δ′-Ti$_{2}$N [I4$_{1}$/amd, no. 141]; LDA (VWN); density of electronic states g(E) within roughly 0.2 eV on either side of the Fermi level: 0.410 states/eV per atom
monoclinic AuIn$_{2}$Sn$_{2}$ [C2/c, no. 15], +2.4% uniaxial strain parallel to [001]; DFT (r2SCAN); density of electronic states g(E) within roughly 0.2 eV on either side of the Fermi level: 0.405 states/eV per atom; uniaxial stress (tension positive): 1.027 GPa